Computed values

[RPA@PBEsol//r2SCAN+rVV10] Hf(NMe2)4 adsorbed on aminated monoclinic HfO2(001), with 3.8 bridging NH2 and 3.8 bridging OH per nm², coverage 0.95 per nm², intact (remark: not checked against measurements; the surface is metastable, as it has a lower form; at best metastable, as a reacted form is lower in r2SCAN+rVV10): adsorption energy (negative if bound) = -1.16 eV
[RPBE//rev-vdW-DF2] Br(ads) on Mo(110) predosed with I to 6.2 atoms per nm², 1.12 nm² cell (remark: the same calculation in rev-vdW-DF2 missed its lab check on clean surfaces): adsorption energy (negative if bound) = -2.59 eV, change in adsorption energy from the clean surface (positive if weaker) = 0.86 eV
[HSE06-D3//r2SCAN+rVV10] ZrF4 adsorbed on hydroxylated α-Al2O3(0001), with 15.3 bridging OH per nm², coverage 0.73 per nm², intact (remark: not checked against measurements): adsorption energy (negative if bound) = -2.39 eV
[RPA@PBEsol//r2SCAN+rVV10] HF on the bare tungsten (110) surface, coverage 0.88 per nm², intact (remark: not checked against measurements; at best metastable, as a reacted form is lower in r2SCAN+rVV10): adsorption energy (negative if bound) = -0.13 eV
[r2SCAN+rVV10] OH adsorbed on amorphous Si2N2O with 1.7 NH2, 3.4 OH and 3.4 NH per nm², coverage 0.85 per nm², intact (remark: not checked against measurements; one small patch, and a learned potential made the glass; the surface is metastable, as it has a lower form; a bond of the surface opens): adsorption energy (negative if bound) = -2.49 eV
[RPBE-D3//r2SCAN+rVV10] AlMe2Cl adsorbed on Si(111), with one OH on each top Si atom, coverage 0.87 per nm², intact (remark: not checked against measurements; an idealized termination; counts from the monomer, though the vapour can be largely dimers): adsorption energy (negative if bound) = -1.25 eV
[r2SCAN+rVV10] Zr(OEt)4 adsorbed on α-cristobalite SiO2(101) with 4.9 single silanols per nm², coverage 0.61 per nm², intact (remark: this method missed its lab check; counts from the monomer, though the vapour can be largely dimers): adsorption energy (negative if bound) = -1.54 eV
[RPBE//rev-vdW-DF2] Al(CH3CH(CH2)CH3)2(dmap) adsorbed on Al/Ni-terminated NiAl(110), dmap: 1-dimethylamino-2-propoxide (remark: the same calculation in rev-vdW-DF2 missed its lab check): adsorption energy (negative if bound) = 0.35 eV, formation energy (against Al(s), CH4(g), H2O(g), NH3(g) and H2(g)) = 11.29 eV
[rev-vdW-DF2] H2 adsorbed on the Ni/Si termination of NiSi(111) (remark: this method missed its lab check): adsorption energy (negative if bound) = -0.07 eV
[HSE06-D3//r2SCAN+rVV10] dicobalt hexacarbonyl tert-butylacetylene adsorbed on bare monoclinic ZrO2(-111), coverage 0.75 per nm², intact (remark: not checked against measurements; at best metastable, as a reacted form is lower in r2SCAN+rVV10): adsorption energy (negative if bound) = -2.00 eV
[RPBE//rev-vdW-DF2] SiCl3OH on Si-terminated tetragonal MoSi2(112) (remark: the same calculation in rev-vdW-DF2 missed its lab check): adsorption energy (negative if bound) = 0.11 eV, formation energy (against H2O(g), SiH4(g), HCl(g) and H2(g)) = -2.72 eV
[RPBE-D3//r2SCAN+rVV10] atomic O adsorbed on β-Si3N4(0001) with 6.0 OH and 6.0 NH per nm², coverage 0.67 per nm² (remark: not checked against measurements; the surface is metastable, as it has a lower form; a bond of the surface opens): adsorption energy (negative if bound) = -2.24 eV, adsorption energy (against half a free O2 molecule) = 0.66 eV